Calculated properties

We ran RPBE on interstitial O at the asymmetric 31° grain boundary (-5 -3 4)/(-3 2 1) in θ-CuAl2 (site ranked 3 of 88 from the most stable by a learned potential, 0.91 solute atoms per nm²) (remark: not checked against measurements) and found that its ΔE<sub>seg</sub> relative to the lowest-energy bulk site in CuAl<sub>2</sub> (negative values favor segregation) is 0.02 eV.